Substitutional sodium on the lithium site in layered lithium niobite (1/8 substitution) was studied in HSE06 (remark: doubtful: it includes the strain energy of another functional's geometry), where its substitutional energy equals 1.04 eV. Within r²SCAN, W substituting for Ir in Cr3Ir in Pm-3n (1 in 8) is found to have a substitutional energy of 0.84 eV. Within HSE06, substitutional arsenic on the sulfur site (site 3 of 4) in Pb7SnS8 in P4/mmm (1/16 substitution) (remark: doubtful) is found to have a substitutional energy of 1.80 eV. Substitutional tantalum on the zirconium site (next to 1 S and 5 Se) in Hf2Zr2S3Se5 in Pm (1/4 substitution) was studied in rVV10, where its substitutional energy equals 1.89 eV. Substitutional scandium on the hafnium site in HfTaMn2 in P4/mmm (1/8 substitution) was studied in r²SCAN, where its substitutional energy equals 0.68 eV. Substitutional germanium on the platinum site in Pt3Al in Pm-3m (1/24 substitution) was studied in PET-MAD-S 1.6 (machine-learned potential), where its substitutional energy equals 0.20 eV. Substitutional carbon on the sulfur site in niobium monosulfide in P-3m1 (1/18 substitution) was studied in HSE06, where its substitutional energy equals 1.65 eV. Substitutional phosphorus on the arsenic site (next to 4 Ga) in InGaAsSb in P-4m2 (1/8 substitution) was studied in r²SCAN, where its substitutional energy equals 0.14 eV. Substitutional cobalt on the nickel site (next to 9 Ni and 3 Sn) in Ni5Sn in R32 (1/20 substitution) was studied in TM (remark: doubtful: it includes the strain energy of another functional's geometry), where its substitutional energy equals 0.39 eV. Substitutional tungsten on the niobium site in ordered NbGa1.5Al1.5 in P-4m2 (1/8 substitution) was studied in LDA (remark: doubtful: it includes the strain energy of another functional's geometry), where its substitutional energy equals 1.35 eV. Substitutional aluminum on the tin site in Mg9GaSn2 in P4/mmm (1/8 substitution) was studied in PBEsol, where its substitutional energy equals 0.74 eV. Within PET-OMAD-S (machine-learned potential), substitutional sulfur on the phosphorus site in Ta3AsP2 in P-6m2 (1/8 substitution) is found to have a substitutional energy of -0.02 eV. Within PET-MAD-S 1.6 (machine-learned potential), Al substituting for Ga in Ti5Ru4Ga in P4/mmm (1 in 4) is found to have a substitutional energy of -0.07 eV. Within r2SCAN+rVV10, substitutional scandium on the nickel site in L12 Ni3Ge (1/24 substitution) (remark: doubtful: it includes the strain energy of another functional's geometry) is found to have a substitutional energy of -0.07 eV. Substitutional silver on the platinum site in PtPdCuSn in I-4m2 (1/8 substitution) was studied in optPBE-vdW (remark: doubtful: it includes the strain energy of another functional's geometry), where its substitutional energy equals 1.06 eV. B substituting for C (next to 5 Ti and 1 Zr) in TiZrCN in P4mm (1 in 8) was studied in PBEsol, where its substitutional energy equals 0.79 eV.